DFT results

At the r2SCAN+rVV10 level, the band of the rock of CH2 bonded to C and Ru (mixed with the wag of CH2 bonded to C and Ru; one mode per cell) at the reacting site after the step O-H* + Ru(EtCp)(dmpd) → O-Ru(dmpd)* + EtCpH (dmpd = 2,4-dimethylpentadienyl) on α-cristobalite SiO2(101) slab bearing 4.9 single silanols (≡Si-OH) per square nanometer of surface (supercell cross-section 1.6 nm²) (remark: not checked against measurements; the product may have lower forms) shows an infrared intensity per cell for polarization perpendicular to the surface of 5.3 km/mol.
At the r2SCAN+rVV10 level, the band of the rock of CH3 bonded to C (mixed with the wag of CH2 bonded to C and Zn; the 2nd highest in wavenumber of 4 such; 2 modes per cell) at the reacting site after the step ZnEt2 → ZnEt* + Et* on O/Ru(0001) at θ = 1/4 ML, hcp hollow sites, (2×2) (supercell cross-section 1.0 nm²) (remark: not checked against measurements; the product may have lower forms) shows an infrared intensity per cell for polarization perpendicular to the surface of 28 km/mol.
At the rev-vdW-DF2 level, the band of the rock of SiH3 bonded to O (mixed with the skeletal bend at SiH3 bonded to O; 2 modes per cell) at the reacting site before the step O-SiH3* + H2O → O-SiH2(OH)* + H2 (earlier: SiH3(NiPr2) binds at O-H and loses NiPr2 as HNiPr2) on amorphous InGaZnO4 surface with 6.9 OH groups per nm² (supercell cross-section 1.2 nm²) (remark: not checked against measurements; one small patch, and a learned potential made the glass) shows an infrared intensity per cell for polarization perpendicular to the surface of 27 km/mol.
According to DFT (PBEsol), the band of the Ge-H stretch of GeH bonded to Ge and two Si (one mode per cell) at the reacting site before the step Si-H* + Hf(NEtMe)4 → Si-Hf(NEtMe)3* + HNEtMe on H:Si0.5Ge0.5(100)-2×1 with both atoms of every dimer singly H-terminated (supercell cross-section 1.2 nm²) (remark: not checked against measurements; one random arrangement of the alloy) has an infrared intensity per cell for polarization perpendicular to the surface of 14 km/mol.
According to rev-vdW-DF2, the band of the wag of CH2 bonded to C and N (mixed with the umbrella of CH3 bonded to C; 3 modes per cell) at the reacting site after the step N-H* + Hf(NEtMe)4 → N-Hf(NEtMe)3* + HNEtMe on Si(100)-(2×1), with one NH2 and one H on each dimer, and every NH2 on the same side of the row (1.2 nm² cell) (remark: not checked against measurements; the product may have lower forms) has an infrared intensity per cell for polarization perpendicular to the surface of 1.1 km/mol.
At the rev-vdW-DF2 level, the band of the rock of CH3 bonded to Si (the highest in wavenumber of 3 such; 3 modes per cell) at the reacting site after the step O-H* + SiMe3(NMe2) → O-SiMe3* + HNMe2 on α-Al2O3(1-102) (hydroxylated, terminal OH: 4.1 nm⁻², bridging OH: 4.1 nm⁻²) (supercell cross-section 1.2 nm²) (remark: not checked against measurements; the product may have lower forms) shows an infrared intensity per cell for polarization perpendicular to the surface of 13 km/mol.
At the rev-vdW-DF2 level, the band of the C-H stretch of CH bonded to two C and Ru (5 modes per cell) at the reacting site after the step N-H* + RuCp2 → N-Ru(C5H5)* + CpH on β-Si3N4(0001) with surface densities of 6.0 nm⁻² for NH2 and 6.0 nm⁻² for NH (supercell cross-section 1.5 nm²) (remark: not checked against measurements; the product may have lower forms) shows an infrared intensity per cell for polarization perpendicular to the surface of 5.4 km/mol.
At the DFT (PBEsol) level, the band of the bend of OH bonded to Hf (one mode per cell) at the reacting site before the step O-H* + TiCl4 → O-TiCl3* + HCl on hydroxylated (-111)-oriented monoclinic HfO2 surface with 2.3 × 10¹⁴ terminal and 2.3 × 10¹⁴ bridging OH per cm² (supercell cross-section 1.3 nm²) (remark: not checked against measurements) shows an infrared intensity per cell for polarization perpendicular to the surface of 16 km/mol.
At the rev-vdW-DF2 level, the band of the antisymmetric C-H stretch of CH3 bonded to three Mo (one mode per cell) at the reacting site after the step AlMe2(OiPr) → AlMe(OiPr)* + Me* on pristine Mo(110) slab (supercell cross-section 1.1 nm²) (remark: not checked against measurements; the product may have lower forms) shows an infrared intensity per cell for polarization perpendicular to the surface of 0.0 km/mol.